C substituting for N (CN) (next to 2 Ge and 2 Hf) in orthorhombic Hf$_3$Ge$_3$N$_8$ [Imm2, no. 44] (3.12% C substitution) was studied in PBEsol, where its net spin moment of the cell equals 1 μB and its largest spin moment on one atom equals 0.326 μB.

A neutral As vacancy (VAs) in tetragonal Al$_3$As$_2$Sb [I$\bar{4}$m2, no. 119] (30 atoms/cell) was studied in PBEsol (remark: doubtful: the moment doesn't fit the electron count, so bands are partly filled on this k-mesh), where its net spin moment of the cell equals 0.873 μB and its largest spin moment on one atom equals 0.027 μB.

N substituting for O (NO) (next to 2 Zr) in orthorhombic Pb$_2$ZrTiO$_6$ [Amm2, no. 38] (16.7% N substitution) was studied in r²SCAN, where its net spin moment of the cell equals 0.982 μB and its largest spin moment on one atom equals 0.550 μB.

Within PBE, Te substituting for Cl (next to 2 K and 4 Na) in NaKCl2 [P4/mmm] (1 in 16) is found to have a net spin moment of the cell of 0.998 μB and a largest spin moment on one atom of 0.443 μB.

Within PBE+D3, N substituting for O (next to 2 Si and 1 Sn) in SnSi3O8 [Cmmm] (6.25% N) is found to have a net spin moment of the cell of 1 μB and a largest spin moment on one atom of 0.841 μB.

A neutral Cr vacancy (VCr) in rhombohedral CrFeO$_3$ [R$\bar{3}$, no. 148] (40 atoms/cell) was studied in PBEsol (remark: doubtful), where its net spin moment of the cell equals 22 μB.

Within PBEsol, a neutral Fe-on-Lu antisite defect (FeLu) in rhombohedral LuFeGaO$_4$ [R3m, no. 160] (28 atoms/cell) is found to have a net spin moment of the cell of 21.02 μB and a largest spin moment on one atom of 3.700 μB.

Y substituting for Sr in Sr2ZnN2 [I4/mmm] (1 in 10) was studied in PBE, where its net spin moment of the cell equals 0.906 μB and its largest spin moment on one atom equals 0.050 μB.

A neutral Si self-interstitial (Si$_{\mathrm{i}}$) in trigonal SnSi$_5$C$_6$ [P3m1, no. 156] (48 atoms/cell) was studied in r²SCAN, where its net spin moment of the cell equals 1.996 μB and its largest spin moment on one atom equals 0.475 μB.

A neutral Zn vacancy (site 3 of 4) in CdZn4O5 [Cm] (30-atom cell) was studied in PBE (remark: doubtful: the moment doesn't fit the electron count, so bands are partly filled on this k-mesh), where its net spin moment of the cell equals 1.763 μB and its largest spin moment on one atom equals 0.332 μB.

Li substituting for Cd in CdZn7S8 [P3m1] (1 in 4) was studied in LDA (remark: doubtful: the moment doesn't fit the electron count, so bands are partly filled on this k-mesh), where its net spin moment of the cell equals 0.555 μB and its largest spin moment on one atom equals 0.101 μB.

N substituting for O (site 4 of 4) in HfZrO4 [P21/m] (6.25% N) was studied in PBEsol, where its net spin moment of the cell equals 0.999 μB and its largest spin moment on one atom equals 0.421 μB.

Sn substituting for Al (SnAl) (site 5 of 5) in monoclinic GaAl$_5$N$_6$ [Cm, no. 8] (6.67% Sn substitution) was studied in LDA, where its net spin moment of the cell equals 0.925 μB and its largest spin moment on one atom equals 0.168 μB.

Within PBE, Fe substituting for Si (FeSi) in monoclinic Mg$_2$GeSiN$_4$ [P2$_1$, no. 4] (site fraction 1/4) is found to have a net spin moment of the cell of 4 μB and a largest spin moment on one atom of 3.024 μB.

Pb substituting for In (PbIn) in hexagonal InGaSe$_2$ [P$\bar{6}$m2, no. 187] (site fraction 1/8) was studied in revPBE (remark: doubtful: the moment doesn't fit the electron count, so bands are partly filled on this k-mesh), where its net spin moment of the cell equals 0.650 μB and its largest spin moment on one atom equals 0.107 μB.

Within r2SCANh+D4, a neutral In vacancy (VIn) (site 1 of 5) in trigonal In$_5$AlN$_6$ [P3m1, no. 156] (36 atoms/cell) is found to have a net spin moment of the cell of 3 μB and a largest spin moment on one atom of 0.647 μB.